Computed values

Task: estimate the PET-OMat-S (machine-learned potential) result for tetragonal CoFe2Pt5 in I4/mmm.
Answer: lowest optical phonon frequency at Γ (imaginary shown as negative) 51.47 cm-1